First-principles data

At the PBEsol level, trigonal Ga2Al4N3As3 (P3m1, no. 156) shows a density of states within about 0.4 eV of the Fermi level of 0.106 states/eV per atom. At the r²SCAN level, monoclinic KTlAu2Te2 (C2/m, no. 12) shows a density of states within about 0.4 eV of the Fermi level of 0.054 states/eV per atom. According to r²SCAN, monoclinic Ta2GaAl (C2, no. 5) has a density of states within about 0.4 eV of the Fermi level of 0.418 states/eV per atom and a highest zone-centre vibration of the computed cell of 361.8 cm⁻¹. According to AM05, orthorhombic Al3In2NAs4 (Imm2, no. 44) has a density of states within about 0.4 eV of the Fermi level of 0.054 states/eV per atom. At the r2SCAN+D3(BJ) level, monoclinic PdNb2S4Te2 (C2/m, no. 12) shows a density of states within about 0.4 eV of the Fermi level of 0.218 states/eV per atom and a highest zone-centre vibration of the computed cell of 370.7 cm⁻¹. At the mBEEF level, trigonal Ti3Ta2NbC6 (P-3m1, no. 164) shows a density of states within about 0.4 eV of the Fermi level of 0.288 states/eV per atom. When unstrained MnPd (CuAuI type, P4/mmm) is measured, the ordered moment is 4.4 μB (for Mn, 298 K, neutron diffraction). According to PBEsol, L10 MnPd (P4/mmm) (+1% biaxial strain in the (001) plane, other dimensions held) has a density of states within about 0.4 eV of the Fermi level of 0.516 states/eV per atom, a highest zone-centre vibration of the computed cell of 215.3 cm⁻¹, a largest spin moment on one atom of 3.768 μB, an energy relative to the unstrained cell of 2.587 meV/atom and a mean in-plane stress, positive in tension of 2.928 GPa. At the r²SCAN level, Au4In2SnBi3Sb2 (I-42m) shows a density of states within about 0.4 eV of the Fermi level of 0.411 states/eV per atom, a highest zone-centre vibration of the computed cell of 137.9 cm⁻¹ and an energy of mixing from Au2InSn2Sb and Au2InBi2Sb in the P-4m2 structure of -4.054 meV/atom. According to PBEsol, spinel MgTi2O4 (uniaxial [001] strain of +2%) has a density of states within about 0.4 eV of the Fermi level of 0.577 states/eV per atom, an energy relative to the unstrained cell of 1.722 meV/atom and a uniaxial stress, positive in tension of 2.687 GPa. At the LDA level, hexagonal Ti3C2As (P6_3/mmc, no. 194) shows a density of states within about 0.4 eV of the Fermi level of 0.446 states/eV per atom. According to HSE12s, orthorhombic WBiO4 (Pnc2, no. 30) has a density of states within about 0.4 eV of the Fermi level of 0.223 states/eV per atom. At the MS-B86bl level, YLu3Co4 (Cm) shows a density of states within about 0.4 eV of the Fermi level of 1.068 states/eV per atom. At the AM05 level, tetragonal WAl (P4/nmm, no. 129) shows a density of states within about 0.4 eV of the Fermi level of 0.493 states/eV per atom, a Drude plasma energy (mean over directions) of 4.548 eV, a Drude plasma energy (in the basal plane) of 5.074 eV, a Drude plasma energy (along c) of 3.251 eV, a resistivity times mean free path, ρλ (mean over directions) of 13.57 10⁻¹⁶ Ω m² and a resistivity times mean free path, ρλ (in the basal plane) of 10.98 10⁻¹⁶ Ω m². According to LDA, orthorhombic V2MoAl (Immm, no. 71) has a density of states within about 0.4 eV of the Fermi level of 1.092 states/eV per atom. At the MGGAC level, tetragonal Mn2CoPt (P4/mmm, no. 123) shows a density of states within about 0.4 eV of the Fermi level of 0.604 states/eV per atom, a spin polarisation near the Fermi level of -29.92 % and a largest spin moment on one atom of 3.632 μB. At the LDA level, MgCu2Ga (C2/m) shows a density of states within about 0.4 eV of the Fermi level of 0.262 states/eV per atom.